Calculated properties

supported Sn_2 cluster on bare β-phase Mo₂N(001) (most stable isomer lying flat on the surface) was studied in PBEsol, where its minimum Sn-Sn interatomic distance in the cluster equals 3.06 angstrom, its minimum distance to surface N atoms equals 2.25 angstrom, its Q_Bader of the cluster equals 0.06 e, its Σm_Hirshfeld over the cluster atoms (spin only) equals 0.0 Bohr magnetons and its cluster adhesion energy referenced to the unrelaxed gas-phase cluster in its supported shape (positive means bound) equals 5.96 eV. Within r2SCAN+rVV10, a 2-atom Sn cluster on Mo(110) (lowest flat-lying form) is found to have a minimum Sn-Sn interatomic distance in the cluster of 2.95 angstrom, a minimum distance to surface Mo atoms of 2.75 angstrom, a Q_Bader of the cluster of -0.23 e, a Σm_Hirshfeld over the cluster atoms (spin only) of 0.0 Bohr magnetons and a cluster adhesion energy referenced to the unrelaxed gas-phase cluster in its supported shape (positive means bound) of 7.07 eV. Sn_4 cluster on monolayer WSe₂ (lowest-energy 3D or upright configuration) was studied in r2SCAN+rVV10, where its minimum Sn-Sn interatomic distance in the cluster equals 2.76 angstrom, its minimum distance to surface Se atoms equals 3.24 angstrom, its Q_Bader of the cluster equals 0.14 e, its Σm_Hirshfeld over the cluster atoms (spin only) equals 1.7 Bohr magnetons and its cluster adhesion energy referenced to the unrelaxed gas-phase cluster in its supported shape (positive means bound) equals 0.72 eV. Within r2SCAN+rVV10, a 5-atom Sn cluster on Si(111), with one H on each top Si atom (lowest heaped or upright form) is found to have a minimum Sn-Sn interatomic distance in the cluster of 2.80 angstrom, a minimum distance to surface H atoms of 2.82 angstrom, a Q_Bader of the cluster of 0.09 e, a Σm_Hirshfeld over the cluster atoms (spin only) of 0.0 Bohr magnetons and a cluster adhesion energy referenced to the unrelaxed gas-phase cluster in its supported shape (positive means bound) of 0.49 eV. a 2-atom Sn nanocluster on the hydroxylated α-Al₂O₃(0001) surface carrying 15.3 bridging OH per nm² (most stable isomer lying flat on the surface) was studied in r2SCAN+rVV10, where its minimum Sn-Sn interatomic distance in the cluster equals 2.76 angstrom, its minimum distance to surface O atoms equals 2.33 angstrom, its Q_Bader of the cluster equals 0.06 e, its Σm_Hirshfeld over the cluster atoms (spin only) equals 0.0 Bohr magnetons and its cluster adhesion energy referenced to the unrelaxed gas-phase cluster in its supported shape (positive means bound) equals 1.58 eV. a 6-atom Sn cluster on W(110) (lowest heaped or upright form) was studied in r2SCAN+rVV10, where its minimum Sn-Sn interatomic distance in the cluster equals 2.93 angstrom, its minimum distance to surface W atoms equals 2.67 angstrom, its Q_Bader of the cluster equals -0.14 e, its Σm_Hirshfeld over the cluster atoms (spin only) equals 0.0 Bohr magnetons and its cluster adhesion energy referenced to the unrelaxed gas-phase cluster in its supported shape (positive means bound) equals 14.85 eV. Sn_5/MgO(100) (clean surface) (lowest-energy 3D or upright configuration) was studied in r2SCAN+rVV10, where its minimum Sn-Sn interatomic distance in the cluster equals 2.82 angstrom, its minimum distance to surface O atoms equals 2.43 angstrom, its Q_Bader of the cluster equals -0.17 e, its Σm_Hirshfeld over the cluster atoms (spin only) equals 0.0 Bohr magnetons and its cluster adhesion energy referenced to the unrelaxed gas-phase cluster in its supported shape (positive means bound) equals 1.65 eV. a 3-atom Sn cluster on bare NiSi(010), in the setting Pnma, whose b is the shortest axis (most stable isomer identified, with any surface reaction) was studied in r2SCAN+rVV10 (remark: may include a change of the surface itself; it reacts with the surface, and a lower structure may well be missing; the thin slab distorts; the surface is metastable, as it has a lower form), where its minimum Sn-Sn interatomic distance in the cluster equals 3.28 angstrom, its minimum distance to surface Ni atoms equals 2.52 angstrom, its Q_Bader of the cluster equals 1.16 e, its Σm_Hirshfeld over the cluster atoms (spin only) equals 0.0 Bohr magnetons and its cluster adhesion energy referenced to the unrelaxed gas-phase cluster in its supported shape (positive means bound) equals 9.33 eV. a 3-atom Sn cluster on bare AlN(10-10) (lowest heaped or upright form) was studied in r2SCAN+rVV10, where its minimum Sn-Sn interatomic distance in the cluster equals 2.66 angstrom, its minimum distance to surface N atoms equals 2.17 angstrom, its Q_Bader of the cluster equals -0.12 e, its Σm_Hirshfeld over the cluster atoms (spin only) equals 0.0 Bohr magnetons and its cluster adhesion energy referenced to the unrelaxed gas-phase cluster in its supported shape (positive means bound) equals 3.29 eV. Within r2SCAN+rVV10, Sn_3 on the (101) surface of α-cristobalite SiO₂ bearing 4.9 F atoms per nm² (lowest-energy 3D or upright configuration) is found to have a minimum Sn-Sn interatomic distance in the cluster of 2.75 angstrom, a minimum distance to surface O atoms of 3.54 angstrom, a Q_Bader of the cluster of 0.09 e, a Σm_Hirshfeld over the cluster atoms (spin only) of 0.1 Bohr magnetons and a cluster adhesion energy referenced to the unrelaxed gas-phase cluster in its supported shape (positive means bound) of 0.34 eV.